[r2SCAN+D3(BJ)] triclinic BaWN3 in P1, C(N) defect (site 6 of 6), 16.7% C-doped: net magnetic moment of the simulation cell (spin only) = 1 μB, largest local magnetic moment (spin contribution) = 0.124 μB
[r2SCAN meta-GGA] orthorhombic BaSc2O4 in Cmcm, N(O) defect (next to 3 Sc), 1 of 24 replaced: net magnetic moment of the simulation cell (spin only) = 1 μB, largest local magnetic moment (spin contribution) = 0.696 μB
[DFT (PBEsol)] monoclinic lanthanum tantalate, C(O) defect (site 3 of 4), 3.12% C-doped: net magnetic moment of the simulation cell (spin only) = 2 μB, largest local magnetic moment (spin contribution) = 0.983 μB
[MS0] rhombohedral Mg2Cd4ZnSe7 in R3m, neutral V(Cd) defect (site 3 of 4), periodic cell with 42 atoms (remark: doubtful: the moment doesn't fit the electron count, so bands are partly filled on this k-mesh): net magnetic moment of the simulation cell (spin only) = 1.751 μB, largest local magnetic moment (spin contribution) = 0.367 μB
[HISS] orthorhombic MgMnHfSe4 in Imma, neutral V(Mn) defect, periodic cell with 28 atoms: net magnetic moment of the simulation cell (spin only) = 5 μB, largest local magnetic moment (spin contribution) = 4.572 μB
[DFT (PBEsol)] Cu2MnSiS4 in I-42m, Ga substituting for Si, 1 in 5: net magnetic moment of the simulation cell (spin only) = 24 μB, largest local magnetic moment (spin contribution) = 4.075 μB
[HSE06 hybrid DFT] In4PAs3 in P2221, Si substituting for As (site 3 of 3), 1 in 12 (remark: doubtful): net magnetic moment of the simulation cell (spin only) = 0.999 μB
[r2SCAN meta-GGA] CsRbTl2I4 in P2/m, neutral Tl vacancy (site 2 of 2), 32-atom cell: net magnetic moment of the simulation cell (spin only) = 1 μB, largest local magnetic moment (spin contribution) = 0.097 μB
[DFT-LDA] ScBi2S4Br in C2/m, neutral S-on-Br antisite, 48-atom cell: net magnetic moment of the simulation cell (spin only) = 0.987 μB
[DFT (PBEsol)] tetragonal MoPO5 in P4/n, N(O) defect (1-fold site), 5% N-doped: net magnetic moment of the simulation cell (spin only) = 2.999 μB, largest local magnetic moment (spin contribution) = 0.757 μB
[r2SCAN meta-GGA] monoclinic Ga2Al2PAs3 in Cm, neutral V(Ga) defect (site 3 of 3), periodic cell with 32 atoms (remark: doubtful: the moment doesn't fit the electron count, so bands are partly filled on this k-mesh): net magnetic moment of the simulation cell (spin only) = 1.556 μB, largest local magnetic moment (spin contribution) = 0.344 μB
[r2SCAN meta-GGA] pyrite-type SiN2, Co(Si) defect, 1 of 16 replaced: net magnetic moment of the simulation cell (spin only) = 1 μB, largest local magnetic moment (spin contribution) = 0.803 μB
[AM05+U] tetragonal La2FeAlO6 in I4/m, Cd(Fe) defect, 1 of 4 replaced (remark: not the ground state): net magnetic moment of the simulation cell (spin only) = 14 μB, largest local magnetic moment (spin contribution) = 4.228 μB
[vdW-DF2] 2H-ScCuO2 in P63/mmc, Fe substituting for Cu, 1 in 8: net magnetic moment of the simulation cell (spin only) = 2.999 μB, largest local magnetic moment (spin contribution) = 2.801 μB
[r2SCAN+D3(BJ)] Ga3AlSe2S2 in P3m1, neutral Al vacancy, 32-atom cell (remark: doubtful): net magnetic moment of the simulation cell (spin only) = 1 μB
[r2SCAN meta-GGA] RaSb2O6 in P-31m, Ge substituting for Sb, 1 in 12: net magnetic moment of the simulation cell (spin only) = 1 μB, largest local magnetic moment (spin contribution) = 0.137 μB